Computed values

TiN (Fm-3m), randomly placed Cl atoms on N sites, 12.0 per 100 lattice sites, or 24% of the N sites by PBEsol => minimum Cl–Cl nearest-neighbor distance 2.75 Å, closest Cl···N contact 2.73 Å, closest Cl···Ti contact 2.23 Å, minimum N–N nearest-neighbor distance 2.86 Å, closest N···Ti contact 1.92 Å, minimum Ti–Ti nearest-neighbor distance 2.44 Å
Ta2N (P-3m1), randomly distributed substitutional Cl on N sites, concentration 36% on the nitrogen sublattice, 12.1 per 100 sites overall by PBEsol (remark: the lattice partly rebuilt itself on relaxing; a cell changed shape, which a film might not allow; not fully relaxed) => minimum Cl–Cl nearest-neighbor distance 2.57 Å, closest Cl···N contact 2.57 Å, closest Cl···Ta contact 2.33 Å, minimum N–N nearest-neighbor distance 2.81 Å, closest N···Ta contact 1.99 Å, minimum Ta–Ta nearest-neighbor distance 2.55 Å
TiC (Fm-3m), randomly placed Cl atoms on C sites, 5.8 per 100 lattice sites, or 12% of the C sites by PBEsol => minimum Cl–Cl nearest-neighbor distance 2.85 Å, closest Cl···C contact 2.95 Å, closest Cl···Ti contact 2.21 Å, minimum C–C nearest-neighbor distance 2.99 Å, closest C···Ti contact 1.91 Å, minimum Ti–Ti nearest-neighbor distance 2.69 Å
ZrN (Fm-3m), randomly distributed substitutional Cl on N sites, concentration 6% on the nitrogen sublattice, 2.9 per 100 sites overall by PBEsol => minimum Cl–Cl nearest-neighbor distance 2.95 Å, closest Cl···N contact 3.08 Å, closest Cl···Zr contact 2.41 Å, minimum N–N nearest-neighbor distance 3.07 Å, closest N···Zr contact 2.08 Å, minimum Zr–Zr nearest-neighbor distance 2.89 Å
HfN (Fm-3m), randomly distributed substitutional Cl on N sites, concentration 12% on the nitrogen sublattice, 5.8 per 100 sites overall by PBEsol => minimum Cl–Cl nearest-neighbor distance 2.82 Å, closest Cl···N contact 2.93 Å, closest Cl···Hf contact 2.36 Å, minimum N–N nearest-neighbor distance 3.02 Å, closest N···Hf contact 2.06 Å, minimum Hf–Hf nearest-neighbor distance 2.74 Å
WC (P-6m2), randomly distributed substitutional Cl on C sites, concentration 24% on the carbon sublattice, 11.8 per 100 sites overall by PBEsol => minimum Cl–Cl nearest-neighbor distance 2.70 Å, closest Cl···C contact 2.81 Å, closest Cl···W contact 2.25 Å, minimum C–C nearest-neighbor distance 2.74 Å, closest C···W contact 2.03 Å, minimum W–W nearest-neighbor distance 2.47 Å
RuAl (Pm-3m), randomly placed Cl atoms on Ru sites, 11.8 per 100 lattice sites, or 24% of the Ru sites by PBEsol (remark: the lattice partly rebuilt itself on relaxing) => minimum Cl–Cl nearest-neighbor distance 2.77 Å, closest Cl···Ru contact 2.35 Å, closest Cl···Al contact 2.23 Å, minimum Ru–Ru nearest-neighbor distance 2.82 Å, closest Ru···Al contact 2.36 Å, minimum Al–Al nearest-neighbor distance 2.50 Å
RhAl (Pm-3m), randomly distributed substitutional Cl on Rh sites, concentration 12% on the rhodium sublattice, 6.1 per 100 sites overall by PBEsol (remark: many defects may have changed form on relaxing) => minimum Cl–Cl nearest-neighbor distance 2.70 Å, closest Cl···Rh contact 2.38 Å, closest Cl···Al contact 2.20 Å, minimum Rh–Rh nearest-neighbor distance 2.84 Å, closest Rh···Al contact 2.37 Å, minimum Al–Al nearest-neighbor distance 2.57 Å